Simulation summary

According to r2SCAN meta-GGA, P diffusion along the coincidence interface of Rh(111) with Ti-terminated TiN(111) (matched at 16:13 surface cells, rotated by 13.9°, TiN strained by -0.4% and -0.4%) (remark: this method missed its lab check; an idealized interface; may depend on the cell's width) has an energy of the P–vacancy pair on the Rh lattice sites above the P ground-state configuration there of 1.14 eV.